Formula & Symmetry & Functional & Result \\
\hline
Cs2TeO3 & P321 & HSE & theoretical band-gap energy 4.69 eV \\
Be4C4MoNb & P63/mmc, No. 194 & r²SCAN & V/N 8.3 Å^3/atom \\